Calculated properties

When In2BN3 [Cmc21] is calculated with GGA-PBE (remark: doubtful: it includes the strain energy of another functional's geometry), the energy of mixing from InN and BN in the P63mc structure is 226.4 meV/atom.